DFT results

Q: What does DFT (r2SCAN) give for TcTa [Pm-3m, #221]?
A: The shear elastic modulus is 142 GPa and the Young's modulus (Y) is 364 GPa.